First-principles data

| Compound | Space group | Functional | Remark | Mixing enthalpy with respect to F-43m AlN and F-43m ScN [meV/atom] |
|---|---|---|---|---|
| Sc3AlN4 | P-43m | DFT-LDA | doubtful: it includes the strain energy of another functional's geometry | 72.78 |